At the HSE06 hybrid DFT level, Be2B2O5 in Cmc21, orthorhombic shows a computed band gap of 9.52 eV.

According to r2SCAN meta-GGA, Ba4SnC3 in P21/m has a formation energy of -0.34 eV per atom.

At the r²SCAN+rVV10 level, ZnGaSi2P4 in P1, triclinic shows a formation energy of -0.34 eV per atom.

At the PET-MAD, harmonic, on a structure that the potential relaxed and DFT didn't level, Zr2GeN4 in Pmma, orthorhombic shows a lowest optical phonon at Γ (negative if imaginary) by a learned potential of 92 cm⁻¹, a highest phonon at Γ without the LO shift by a learned potential of 793 cm⁻¹, a lowest phonon among the waves that double the cell (negative if imaginary) by a learned potential of 34 cm⁻¹, a most imaginary phonon (negative, or 0 if there is none) by a learned potential of 0 cm⁻¹, a top of the phonon spectrum by a learned potential of 807 cm⁻¹ and a mean phonon frequency by a learned potential of 397 cm⁻¹.